formula & space group & system & method & electron affinity [eV] & expt. \\
\hline
ε-bismuth(III) oxide(001) surface & - & 11.2 Å slab & DFT-PBE & 3.80 & - \\
Ga5P4As & Cm & (010) surface, 5.9 Å film & DFT-PBE & 4.85 & - \\
cadmium tin phosphide (CdSnP$_2$) & P3m1 & (11$\bar{2}$0) face, 4.1 Å slab & WC & 3.99 & CdSnP2 (chalcopyrite, I-42d): electron affinity = 4.41 eV \\
ordered In$_{0.5}$Ga$_{0.5}$As$_{0.5}$Sb$_{0.5}$(11$\bar{2}$0) surface & R3m & 4.4 Å slab & DFT-PBE & 3.78 & - \\